First-principles data

Task: estimate the DFT (PBEsol) result for a neutral Al vacancy in LiAlSe2 in I-42d (32-atom cell, from the pure elements).
Answer: energy of formation 4.84 eV

Q: What does EAM (force field) give for Pd4Au3 in Immm?
A: The atomic volume is 15.7 Å³ per atom.

Task: estimate the DFT (PBEsol) result for the ErGa (100) surface in Cmcm (4.3 Å film).
Answer: average nearest-neighbour interatomic distance 2.658 Å, vertical distance between the film's topmost and bottommost nuclei 2.474 Å and minimum atomic pair distance r_min 2.447 Å

Task: estimate the DFT (r2SCAN) result for hexagonal La2O3 in P-3m1.
Answer: average electron effective mass 1.34 m_0

Task: estimate the DFT (r2SCAN) result for copper replacing gold (Cu(Au)) (8-fold site) in Ba3Au8Sn3 in C2/m (4.17% Cu).
Answer: lattice parameter a 17.74 Å, lattice parameter b 4.670 Å, unit-cell edge length c 10.06 Å, average distance from the impurity site to the 8 nearest atoms 2.899 Å and relative change in volume per atom -0.367 %

Q: What does HSE12 give for the ordered Mg0.4Zn0.6S0.8Se0.2 (100) surface in I-4m2 (5.8 Å film)?
A: The conduction band minimum below the vacuum level is 2.96 eV.

Task: estimate the hybrid DFT (HSE06) result for Ce substituting for La (site 2 of 2) in CaLa2ZrO6 in R3 (1 in 6).
Answer: calculated electronic gap between occupied and empty levels 3.557 eV, cell spin magnetic moment 1 μ_B and highest spin moment of any atom 0.975 μ_B

Q: What does hybrid DFT (HSE06) give for Ga2AlBAs4 in R3m?
A: The calculated minimum direct band gap is 0.768 eV.

Q: What does hybrid DFT (HSE06) give for MgZnSSe in P63mc?
A: The atomic volume is 22.9 Å³ per atom.

Q: What does DFT (r2SCAN) give for the (110) surface of Ti2NbCN2 in I4mm (6.4 Å film)?
A: The average nearest-neighbour interatomic distance is 2.072 Å, the vertical distance between the film's topmost and bottommost nuclei is 4.532 Å and the minimum atomic pair distance r_min is 2.001 Å.

Q: What does r2SCAN+SOC give for silver replacing magnesium (Ag(Mg)) in Mg4Bi3 in I-43d (6.25% Ag)?
A: The mean density of states in a window of roughly ±0.4 eV centred on E_F is 0.407 states/eV per atom.

Q: What does DFT (r2SCAN) give for a neutral Ag-on-Cr antisite in Ag2NiCr2Se6 in C2/m (33-atom cell, from the pure elements)?
A: The energy of formation is 2.44 eV.

Task: estimate the PET-MAD-S 1.6 (machine-learned potential) result for a neutral tungsten-on-gallium antisite defect (W(Ga)) in W2GaSi3 in P4mm (24-atom cell, from the pure elements).
Answer: energy of formation 1.31 eV

Task: estimate the DFT (r2SCAN) result for the ordered Cd0.2Hg0.8S0.2Te0.8 (010) surface in Imm2 (11.3 Å film).
Answer: surface energy 0.18 J m⁻²

Q: What does DFT (r2SCAN) give for RbMgBi in P4/nmm?
A: The average electron effective mass is 0.09 m_0.

Task: estimate the DFT (r2SCAN) result for the Hg3SSe2 (010) surface in Cc (19.3 Å film).
Answer: surface energy 0.22 J m⁻²